Simulation summary

Crystal	Symmetry	Case	Method	Remark	Result
Ti6BSb2	P-62m	-	MS1	-	density of states within about 0.4 eV of the Fermi level 0.588 states/eV per atom
YPb3	Pm-3m	Ca substituting for Y, 25% Ca	PBEsol	-	density of states within about 0.4 eV of the Fermi level 0.522 states/eV per atom
KLa2MnO5	Immm	-	r2SCAN	-	density of states within about 0.4 eV of the Fermi level 0.171 states/eV per atom; spin polarisation near the Fermi level 100 %; largest spin moment on one atom 3.541 μB
Pt2NiCu5	P-4m2, #115	Mn_Cu defect (site 3 of 6), 10% Mn doping	HSE12s	-	density of states within about 0.4 eV of the Fermi level 0.222 states/eV per atom; spin polarisation near the Fermi level -9.67 %; net spin moment of the cell 6.899 μB; largest spin moment on one atom 4.518 μB
NbWMn4	F-43m	-	LDA	-	density of states within about 0.4 eV of the Fermi level 1.422 states/eV per atom; largest spin moment on one atom 0.000 μB
AuCuSi	F-43m, #216	-	PBEsol	doubtful	density of states within about 0.4 eV of the Fermi level 0.388 states/eV per atom
MgScNiCu	F-43m, #216	Ni_Mg⁰ defect, 32-atom simulation cell	HSE06	-	density of states within about 0.4 eV of the Fermi level 0.506 states/eV per atom
Y5Ni2As	Fmmm, #69	-	r²SCAN+rVV10	-	density of states within about 0.4 eV of the Fermi level 0.815 states/eV per atom
ScCu8Sn3	P3m1	neutral Sn vacancy (next to 12 Cu and 4 Sn), 36-atom cell	HSE06	-	density of states within about 0.4 eV of the Fermi level 0.278 states/eV per atom
CaAg2Zn2	I4/mmm, #139	V_Zn⁰ defect, 25-atom simulation cell	MS-B86bl	-	density of states within about 0.4 eV of the Fermi level 0.432 states/eV per atom
In4GaAlSb6	Pmm2, #25	Mg_In defect (site 2 of 4), 1 out of 8	HSE06	doubtful	density of states within about 0.4 eV of the Fermi level 0.349 states/eV per atom
FeCo14Ge	P4/mmm, #123	V_Co⁰ defect (site 3 of 5), 32-atom simulation cell	PBEsol	-	density of states within about 0.4 eV of the Fermi level 1.223 states/eV per atom; spin polarisation near the Fermi level -52.98 %; net spin moment of the cell 45.23 μB; largest spin moment on one atom 2.473 μB